Simulation summary

Compound & Symmetry & System & Functional & Remark & Highest optical phonon frequency at Γ [1/cm] \\
\hline
VNbWC3 & I4mm & +1.5% uniaxial strain along [100], other dimensions held & r2SCAN & without LO-TO splitting & 750 \\
Ba3Sr3P3ICl2 & Cm & -2.4% (001) biaxial strain & HSE06 & without LO-TO splitting & 258 \\
orthorhombic palladium monosilicide & - & uniaxial strain ∥ [001]: -3.6%, transverse dimensions constant & r2SCAN & without LO-TO splitting & 399 \\
LaAg4In & Cmmm & - & HSE03 & without LO-TO splitting & 189 \\
Ba2LiAuAs2 & P-6m2 & - & HSE06 & without LO-TO splitting & 343 \\
PtPdIn & C2/m & +1.8% shear strain between [010] and [001] & PET-OMAD-S (machine-learned potential) & without LO-TO splitting & 189 \\
Sr2Au3Ge & R-3m & - & r2SCAN & without LO-TO splitting & 148 \\
Ge3Si2 & R-3m & +3% (0001) biaxial strain & r2SCAN & without LO-TO splitting & 446 \\
In3GaSb4 & Pm & - & PET-MAD-S 1.6+D3(BJ) (machine-learned potential) & without LO-TO splitting & 203 \\
epsilon-NiIn & - & - & HSEsol & without LO-TO splitting & 253 \\
BTe & P-3m1 & - & PET-MAD-S 1.6+D3(BJ) (machine-learned potential) & without LO-TO splitting & 953 \\
Fr2Mn2BrCl5 & Amm2 & +2.4% uniaxial strain parallel to [100] & PBEsol & not the ground state; without LO-TO splitting & 264 \\
Ba2Li & I4/mcm & at the lattice parameters of Ba2Zn & PBEsol & without LO-TO splitting & 249 \\
NaAg2AlF6 & R-3 & - & PET-MAD-S 1.6+D3(BJ) (machine-learned potential) & without LO-TO splitting & 589 \\
Mg3SnS4 & P4/mmm & +1.8% shear, axes [100] and [001] & HSE06 & without LO-TO splitting & 319 \\
CdSnSe2 & P4/mmm & - & BEEF-vdW & without LO-TO splitting & 110 \\
CdGaAsS & R3m & - & r2SCAN & without LO-TO splitting & 312 \\
CuGeSbTe & R3m & at the lattice parameters of CuGeAsTe & SevenNet-0 (machine-learned potential) & without LO-TO splitting & 224 \\
zinc silicate & I-42d & at a pressure of 3 GPa & r2SCAN & without LO-TO splitting & 944 \\
V4Mo3W & Fmmm & - & SevenNet-0 (machine-learned potential) & doubtful: it relaxed to a cell whose proportions differ from the given one's by over 8%; without LO-TO splitting & 237 \\
SrPt5 & P6/mmm & -2.4% (10-10) biaxial strain & CHGNet 0.3.0 (machine-learned potential) & without LO-TO splitting & 184 \\
KZnSb & F-43m & - & PET-OMat-S (machine-learned potential) & without LO-TO splitting & 163 \\
AgCuTl2S4 & I-42m & +3.6% biaxial strain in the (001) plane & SG4 & without LO-TO splitting & 281 \\
Ca6InGaO2 & Fm-3m & at a pressure of 2 GPa & r2SCAN & without LO-TO splitting & 351 \\